{"formula": "La6Ir3Pd", "sg": "Amm2", "case": "(1 1 1) face", "xc": "r2SCAN", "surface energy [J/m2]": 0.77}
{"formula": "CaSnO3", "sg": "R-3", "xc": "r2SCAN", "calculated least direct gap [eV]": 4.08}
{"formula": "Pb2Bi2Te5", "sg": "P-3m1", "xc": "r2SCAN+rVV10", "volume [Å³/atom]": 34.8}
{"formula": "θ-CuAl2", "xc": "r2SCAN, from the Fermi surface", "mean plasma frequency [eV]": 8.58}